formula  system  method  remark  result
an O vacancy with added H near the interface of amorphous Al2O3 on amorphous In3GaZn2O8  0.6 Å into the amorphous In3GaZn2O8 from interface 2  r2SCAN  one site in one model; a lower structure may be missing; the passivant doesn't stay bonded at the defect; not checked against measurements  ΔE of the passivation reaction with H$_{2}$ molecules as reference, E$_{F}$ = midgap of a-In$_{3}$GaZn$_{2}$O$_{8}$ (ΔE < 0 exothermic) -1.18 eV
complex of one oxygen vacancy and 2 hydrogen atoms near the a-Al$_{2}$O$_{3}$/a-InGaZn$_{4}$O$_{7}$ interface  a-Al$_{2}$O$_{3}$ side of interface 1, d = 0.7 Å  HISS  one site in one model; includes a wider rearrangement of the stack; a lower structure may be missing; the passivant doesn't stay bonded at the defect; not checked against measurements  ΔE of the passivation reaction with H$_{2}$ molecules as reference, E$_{F}$ = midgap of a-InGaZn$_{4}$O$_{7}$ (ΔE < 0 exothermic) -3.57 eV
Fe_Ga with added H near the a-Al$_{2}$O$_{3}$/a-InGaZnO$_{4}$ interface  a-InGaZnO$_{4}$ side of interface 1, d = 2.3 Å  HISS  one site in one model; not checked against measurements  ΔE of the passivation reaction with H$_{2}$ molecules as reference, E$_{F}$ = midgap of a-InGaZnO$_{4}$ (ΔE < 0 exothermic) -2.60 eV
Si on Ga's site with added H near the interface of amorphous SiO2 on amorphous InGaZnO4  2.5 Å into the amorphous InGaZnO4 from interface 1  HISS  one site in one model; not checked against measurements  ΔE of the passivation reaction with H$_{2}$ molecules as reference, E$_{F}$ = midgap of a-InGaZnO$_{4}$ (ΔE < 0 exothermic) -1.60 eV
O dangling bond (backed by one Si) with added H near the interface of SiO2 on Si0.75Ge0.25(001) strained to Si  a-SiO$_{2}$ side of interface 1, d = 5.4 Å  HSE06  one site in one model; a lower structure may be missing; this method missed its lab check  passivation energy referenced to molecular H$_{2}$ (negative = exothermic, E$_{F}$ at mid-gap of Si$_{0.75}$Ge$_{0.25}$) -2.30 eV